r²SCAN predicts that $\mathrm{Re_{Hf}}$ in baddeleyite-type HfO$_2$ (remark: the spin is unsure) has a number of unpaired electrons in the -4 charge state of 1.
r2SCAN+rVV10//rev-vdW-DF2 gives the splitting of surface-bound H$_2$O into surface-bound OH and H on the ruthenium (10$\bar{1}$5) surface already carrying 1.8 ethylcyclopentadienyl ligands per square nanometer (1.69 nm² cell) (remark: not checked against measurements) a reaction energy for separately adsorbed reactants and products of -1.02 eV.
rev-vdW-DF2 gives an ordered monolayer of the alcohol C12H26O (R-OH → RO* + ½ H2, R = dodecyl) on Ir(111) (clean surface) (3.93 molecules per nm², 1 per cell) a number of gauche defects in the chains of 0 per cell, a mean count of surface attachment bonds of 1 per molecule and a bond distance between the adsorbate O and the surface Ir of 2.01 angstrom.
harmonic transition-state theory on optB88-vdW//rev-vdW-DF2 gives Al(C$_2$H$_5$)F* → AlF* + C$_2$H$_5$* on Al/Ru-terminated RuAl(110) (remark: the same calculation in rev-vdW-DF2 missed its lab check on barriers) a log10 k$_{fwd}$ (s⁻¹) at 200 °C of 10.6, a log10 k$_{fwd}$ (s⁻¹) at 300 °C of 10.9, a log10 k$_{fwd}$ (s⁻¹) at 400 °C of 11.1 and a 300 °C reverse rate constant per site at unit coverages, log10(k/s⁻¹) of 9.1.
optB86b-vdW gives a bilayer of BiTeBr (Te-Bi-Br from the bottom) on BiTeBr (Br-Bi-Te from the bottom) midway between AcB CbA and AcB AcB stacking (sites lettered from the bottom, anions in capitals) (remark: not checked against measurements; sensitive to the choice of valence shells) an energy relative to the AcB CbA stacking of 14.69 meV per unit cell and an interlayer spacing d (between the facing atomic planes) of 3.308 angstrom.
r²SCAN predicts that an O atom (bonded to 1 Ga and 2 Zn; to 1 Ga and 3 Zn without the defect; 2.89 Å from the defect) at an O vacancy (charge 0; the missing O was bonded to 1 Ga and 3 Zn; nearest metals Zn at 1.4 Å, Zn at 1.8 Å, Zn at 1.8 Å, Ga at 3.2 Å and Zn at 3.2 Å) in amorphous Ga-Zn oxide (Ga:Zn = 1:2) (remark: such values missed their lab check; a learned potential made the glass; includes a lasting rearrangement of the glass; the sign means little, as η is near 1) has a NQCC C_Q for ¹⁷O of 3.87 MHz and a quadrupolar asymmetry of 0.99.
HSE06 ΔSCF on r2SCAN+rVV10 geometries predicts that a C atom (bonded to 3 H and C; one of 2 alike) of intact adsorbed AlMe2(OiPr) on bare Ge(100) slab with p(2×2) dimer buckling (coverage 0.78 per nm²) (remark: not checked against measurements) has a ΔE$_B$(C 1s) vs. C bonded to 3 H and C in AlMe2(OiPr)(g) of -0.87 eV.
r²SCAN predicts that an In atom (bonded to 4 O; to 5 O without the defect; 2.40 Å from the defect) at an O vacancy (charge +2; the missing O was bonded to 2 In and 1 Ga; nearest metals Ga at 1.8 Å, In at 2.4 Å, In at 2.6 Å, Zn at 3.2 Å and In at 3.5 Å) in amorphous In-Ga-Zn oxide (In:Ga:Zn = 5:1:6) (remark: not checked against measurements; a learned potential made the glass; without the cell's charged background, about 0.2 eV higher per unit of positive charge; with the core hole its sign may differ) has an initial-state ΔBE(In 1s) vs. the In mean in the defect-free film of 0.30 eV and an initial-state In 1s core-level binding energy shift relative to the same atom in the defect-free structure of 0.27 eV.
r²SCAN predicts that Pd diffusion by exchange with a vacancy in MoP (molybdenum phosphide) [P$\bar{6}$m2] (on Mo's site, paired with a vacancy of Mo) (remark: a structure wasn't relaxed in its final electronic state) has a Bader charge of Pd in the lowest-energy configuration of -0.01 e, a magnetic moment of Pd in the lowest-energy state of 0 μB, a relaxation volume Ω$_{rel}$ of the lowest-energy state of 0.0 Å3, a shortest Pd-P distance in the lowest-energy state of 2.49 angstrom and a shortest Pd-Mo distance in the lowest-energy state of 3.17 angstrom.
r²SCAN gives an In atom (bonded to 5 O; 3.60 Å from the defect) at interstitial H (charge -1; as a hydroxyl; nearest metals In at 2.8 Å, In at 2.8 Å, In at 3.0 Å, In at 3.0 Å and In at 3.2 Å) in amorphous InGaO_x (In/Ga = 2/1) (remark: not checked against measurements; a learned potential made the glass; metals trap two of the electrons, and in HSE06 such forms are almost never as stable as charge +1; includes a lasting rearrangement of the glass; without the cell's charged background, about 0.2 eV higher per unit of positive charge; with the core hole its sign may differ) an initial-state ΔBE(In 1s) vs. the In mean in the defect-free film of -0.45 eV and an initial-state In 1s core-level binding energy shift relative to the same atom in the defect-free structure of -0.06 eV.
RPBE//rev-vdW-DF2 gives the reaction Al(N(CH3)2)3* → Al(N(CH3)2)2* + N(CH3)2* on Al/Ni-terminated NiAl(110) precovered with 2.4 dmap per nm² (1.64 nm² cell, dmap: 1-dimethylamino-2-propoxide) (remark: the layer has a lower arrangement that the search missed; the surface itself rearranges; the layer rearranges into a higher form than its reference, and a lower one may exist; any barrier to entering the layer is left out) a TS energy vs. gas-phase reactant of 2.19 eV.
r2SCAN with HSE06 band edges gives $\mathrm{W_{i}}$ in cubic SrTiO$_3$ [Pm$\bar{3}$m] (remark: a lower state may be missing; spin-orbit coupling matters here, and is left out; less sure for a partly filled d or f shell; the host's gap is unsure) a (3+/+) transition level above the valence band of 2.92 eV and a (3+/+) transition level below the conduction band of 0.41 eV.
harmonic transition-state theory on optB88-vdW//rev-vdW-DF2 gives SiI$_2$N(CH$_3$)$_2$* dissociating to N(CH$_3$)$_2$* + SiI$_2$* on Mo/Si-terminated tetragonal MoSi$_2$ (110) (remark: the same calculation in rev-vdW-DF2 missed its lab check on barriers; the barrier may be far too high, as the path may not begin at the reactant's lowest pose) a 300 °C reverse rate constant per site at unit coverages, log10(k/s⁻¹) of 5.5.
ωB97X-D3(BJ) predicts that the transition state of the gas-phase protolysis NiCl2 + HBr → NiBrCl + HCl (triplet path) has a H···Cl separation in the nascent bond of 1.61 angstrom and a Mayer bond order of the incipient H···Cl bond of 0.40.
GGA-PBEsol predicts that Ca-substituted polar orthorhombic Hf$_{0.5}$Zr$_{0.5}$O$_2$ with Ca on 6.25% of cation sites and 3.12% of the O sites vacant to compensate it (clamped to the polar phase's (001) plane at 0% biaxial strain, in its own lowest orientation, one quasi-random Hf15Zr15Ca2O62 cell) (remark: not checked against measurements) has a smallest of the three pseudocubic lattice parameters of 5.039 angstrom, an intermediate pseudocubic lattice parameter of 5.097 angstrom and a longest pseudocubic lattice constant of 5.249 angstrom.
HSE06 on r2SCAN geometries predicts that AlN (P63mc) with S on 6.25% of the N sites (3.0×10²¹ cm⁻³) (periodic array of neutral dopants, at the undoped r2SCAN lattice, no spin-orbit coupling) (remark: not checked against measurements) has a mean energy of the majority-spin S p level in the valence band (above the valence band edge) of -0.05 eV, a bottom of the majority-spin S p level in the valence band (above the valence band edge) of -0.11 eV, a top of the majority-spin S p level in the valence band (above the valence band edge) of 0.090 eV, a filling of the majority-spin S p level in the valence band of 100 % and a share on S of the majority-spin S p level in the valence band of 29 %.
r²SCAN gives the $\mathrm{V_{Ga}}$-$\mathrm{Al_{Ga}}$ complex in wurtzite GaN [P6$_3$mc] (charge -2, C1 symmetry, local vibrational mode: the 5th highest of 5 found about its light atoms, in a phonon gap) (remark: its lab check passed, but had no case like this) a harmonic frequency of 391 cm⁻¹.
r2SCAN-D4//ωB97X-D3(BJ) gives the metathesis reaction YCl$_3$ + Zn(C$_2$H$_5$)$_2$ → Y(C$_2$H$_5$)Cl$_2$ + Zn(C$_2$H$_5$)Cl in the gas phase (remark: not checked against measurements) an enthalpy change of the reaction at 298 K of 59.9 kJ mol⁻¹.
HISS gives $\mathrm{Ni_{Zr}}$ in monoclinic ZrO$_2$ [P2$_1$/c] (net spin 2 μB at charge 0 and 1 μB at charge -1) (remark: the same atoms are lower as another defect; a lower electronic state was found; the host also self-traps holes; such barriers missed their lab check, and real ones can be far lower) a ΔE$_b$ for h⁺ capture (Marcus), initial charge state -1 of 0.00 eV.
GGA-PBEsol predicts that the band of the bend of SiH bonded to three Si (2 modes per cell) at the reacting site before the step Br* + H* → HBr(g) (at the two atoms of one dimer (Si-Br and Si-H)) on 2×1 Si(001) surface (clean except at the reaction site) (2.4 nm² cell) has an intensity-weighted average harmonic wavenumber of 586 cm⁻¹.
GGA-PBEsol gives Y-doped monoclinic Hf$_{0.5}$Zr$_{0.5}$O$_2$ (P21/c) with Y on 12.5% of cation sites and charge-compensating vacancies on 3.12% of O sites (clamped to the polar phase's (001) plane at +2% biaxial strain, in its own lowest orientation, one quasi-random Hf14Zr14Y4O62 cell) (remark: not checked against measurements) a film energy relative to the polar orthorhombic phase (Pca2_1) film of -58.8 meV per formula unit.
HISS gives an interstitial O defect in the near-interface region of a SiO$_2$/4H-SiC(1$\bar{1}$00) stack (0.1 Å into the amorphous SiO2 from interface 2, bonded to 3 Si at charge +2, bonded to 2 Si at charge -2) (remark: one site in one model; includes a wider rearrangement of the stack; the defect moves or rebonds away from this site; its depth differs with its charge; the same calculation in HSE06 missed its lab check) a Hubbard U of the defect level, U_eff, with q = +1 as the middle charge state of 0.41 eV.
rev-vdW-DF2 gives subsurface interstitial B under the stepped Rh(211) surface (1.4 B atoms/nm², most stable site up to 2.15 Å deep) a B height above the topmost atoms of the clean surface of -2.06 angstrom, a distance from the boron atom to its nearest rhodium neighbor of 2.03 angstrom and a B Bader charge of 0.33 e.
HISS + one-dimensional multiphonon theory with HSE06 coupling gives $\mathrm{V_{Y}}$ in cubic Y$_2$O$_3$ (on the Y site with 6 O neighbours at a mean 2.28 Å, net spin 1 μB at charge -2 and 0 μB at charge -3) (remark: one charge is never the lowest (negative U); the host also self-traps holes; from an extrapolated curve; near or past the s-wave limit, so it only shows fast capture; such values missed their lab check badly, and real capture can be far faster) a direct MPE hole capture cross section at 300 K (initial charge -3) of 6.6e-15 cm².
GGA-PBEsol predicts that Co [P6$_3$/mmc] (in tension along [10-10], other stresses relaxed) (remark: past the first instability in PBEsol) has a tensile Cauchy stress σ at a strain of 12.5% of 26.8 GPa, a tensile Cauchy stress σ at a strain of 15% of 29.0 GPa, a tensile Cauchy stress σ at a strain of 17.5% of 30.2 GPa, a tensile Cauchy stress σ at a strain of 20% of 31.0 GPa, a tensile Cauchy stress σ at a strain of 22.5% of 31.5 GPa and a tensile Cauchy stress σ at a strain of 25% of 31.4 GPa.
HSE06 on r2SCAN geometries predicts that an In atom (neighbours O at 2.10, 2.16, 2.19, 2.20 and 2.23 Å; nearest metal Zn at 2.95 Å; 2.63 Å from the defect) at an O vacancy with one H 3.9 Å away (charge 0; as H on metal; the missing O was bonded to 1 In and 3 Zn; the metals nearest to the vacant site are In at 1.9 Å, Zn at 1.9 Å, In at 2.4 Å, In at 2.6 Å and Zn at 3.2 Å) in amorphous InZnO_x (In/Zn = 1/2) (remark: not checked against measurements; a learned potential made the glass; it may ionize in a larger cell; this method's Ga and In couplings were 30 to 70% too small in two measured radicals; the isotropic part lacks core polarization; this form is never the stable one in HSE06) has a ¹¹⁵In Fermi contact hyperfine coupling of 51.8 MHz, a principal hyperfine parameter A$_{ii}$ of ¹¹⁵In (smallest in magnitude) of 48.1 MHz, a ¹¹⁵In hyperfine coupling tensor principal component (intermediate in magnitude) of 48.7 MHz and a principal hyperfine parameter A$_{ii}$ of ¹¹⁵In (largest in magnitude) of 58.6 MHz.
LAK on r2SCAN geometries gives an O atom (bonded to 1 In and 3 Ga; 3.75 Å from the defect) at an O vacancy holding one H (charge +1; as H on metal; the missing O was bonded to 1 In and 2 Ga; nearest metals Ga at 1.9 Å, In at 2.3 Å, Ga at 2.5 Å, Ga at 2.8 Å and Ga at 3.5 Å) in amorphous InGaO_x (In/Ga = 1/2) (remark: such values missed their lab check; a learned potential made the glass) a NQCC C_Q for ¹⁷O of 1.32 MHz.
r2SCAN with semicore states predicts that a Zn atom (bonded to 4 O at 1.95 to 2.09 Å) in amorphous GaZnO_x (Ga/Zn = 2/1) (defect-free, quenched sample 4) (remark: such values missed their lab check; a learned potential made the glass) has a zinc-67 quadrupolar coupling C_Q of 15.5 MHz.
r²SCAN predicts that an unsupported (101) film with a thickness of 1.26 nm, made of intermetallic Ru$_2$Al$_3$ [I4/mmm] (21 atomic layers, both faces Al-terminated and cut 0.58 Å above the next Al layer) (remark: this method missed its lab check on elements' work functions) has a work function Φ of 4.02 eV.
HSE06 ΔSCF on r2SCAN geometries predicts that a Zn atom (neighbours O at 1.94, 2.01 and 2.03 Å; H at 1.62 Å; nearest metal Ga at 2.92 Å; 1.57 Å from the defect) at an O vacancy holding one H (charge +1; as H on metal; the missing O was bonded to 2 Ga and 1 Zn; nearest metals Zn at 1.6 Å, Ga at 1.7 Å, Ga at 3.1 Å, Ga at 3.1 Å and Ga at 3.3 Å) in amorphous multicomponent oxide with In, Ga and Zn cations in a mole ratio of 1:4:1 (remark: not checked against measurements; a learned potential made the glass; without the cell's charged background, about 0.2 eV higher per unit of positive charge) has a Zn 2p core-level binding energy shift relative to the Zn average in the defect-free film of 0.22 eV.
ωB97M-V/SMD//B3LYP-D4 predicts that the aqueous cleavage of the Mo-O bond of MoO2(OH)-OMoO2OH (a cluster model of MoO3) by HF2⁻ (2 further explicit waters, etchant at 1 mol/L, a path on which the metal first binds the new group) (remark: this method missed its lab check; includes the metal's uptake of water; the metal may hold too few waters; forms with a further bridge, which can be much lower, were left out) has an electronic complexation energy (reactant complex minus separated reactants) of -92.1 kJ mol⁻¹, a relative electronic energy of TS1 (Mo–F bond forming, separated reactants = 0) of -83.4 kJ mol⁻¹, a ΔE$_{el}$(INT1, bond intact, new non-aqua ligand on the metal) vs. separated reactants of -116.1 kJ mol⁻¹, a ΔE$_{el}$ of the second saddle point vs. separated reactants, Mo-F forms and H transfer of -88.0 kJ mol⁻¹, an E$_{el}$(INT2) − E$_{el}$(separated reactants) with the bond intact and a new non-H2O ligand on the metal of -123.5 kJ mol⁻¹ and an electronic energy of the hydrogen-transfer transition state (TS3) referenced to the infinitely separated reactants of -95.8 kJ mol⁻¹.
PBEsol on r2SCAN geometries gives an extra Ni atom in amorphous MgSiO3 (charge 0, mean over cells' lowest sites) (remark: not checked against measurements; a learned potential made the glass; the glass settled further in some cells) a formation energy in the Ni-rich limit (bulk Ni reference) of 2.37 eV and an insertion energy relative to an isolated Ni atom of -3.09 eV.